Computed values

crystal & case & theory & remark & result \\
\hline
gas-phase reaction Ni(Me-amd)2 → Ni(Me-amd) + Me-amd & Me-amd: N,N'-dimethylacetamidinate & ωB97M(2)//PBE0-D3(BJ) & not checked against measurements & ΔH_298K of reaction 389.4 kJ mol⁻¹ \\
gas-phase reaction MoO2I2 + H2 → MoO2HI + HI & - & PBE0-D3(BJ) & not checked against measurements & ΔH_298K for the reaction 129.0 kJ mol⁻¹; reaction entropy at 298 K and 1 bar 36 J/(mol K) \\
the gas-phase reaction Sn(OMe)4 + HF → SnF(OMe)3 + MeOH & - & PBE0-D3(BJ) & not checked against measurements & ΔH_298K for the reaction -32.6 kJ mol⁻¹; reaction entropy at 298 K and 1 bar 24 J/(mol K) \\
the gas-phase reaction SbH2(iPr) → SbH3 + propene & - & ωB97M(2)//PBE0-D3(BJ) & not checked against measurements & ΔH_298K for the reaction 92.3 kJ mol⁻¹ \\
gas-phase protolysis Ir(EtCp)(chd) + HCOOH → Ir(HCOO)(chd) + EtCpH & EtCpH: 1-ethylcyclopentadiene, chd: 1,3-cyclohexadiene & PW6B95-D3(BJ)//ωB97X-D3(BJ) & the same calculation in ωB97M-V missed its lab check on transition metals' reaction enthalpies & 298 K reaction enthalpy 124.6 kJ mol⁻¹ \\
the gas-phase reaction Hdmap → CH3C(CH2)OH + HN(CH3)2 & Hdmap: 1-dimethylamino-2-propanol & CCSD(T)//PBE0-D3(BJ) & not checked against measurements & ΔH_298K of reaction 65.8 kJ mol⁻¹ \\
gas-phase reaction Hf(CH3O)3Cp + Si(NH2)4 → Hf(CH3O)3(NH2) + Si(NH2)3(cyclo[CHCHCHCHCH]) & second reactant: a molecular model of an amino group; surface modeled: silicon nitride & PBE0-D3(BJ)//ωB97X-D3(BJ) & not checked against measurements & 298 K reaction enthalpy 124.1 kJ mol⁻¹ \\
silyl-transfer reaction SiH2I2 + Si2H6 → SiH3SiH2I + SiH3I in the gas phase & - & CCSD(T)//ωB97X-D3(BJ) & not checked against measurements & 298 K reaction enthalpy -2.8 kJ mol⁻¹ \\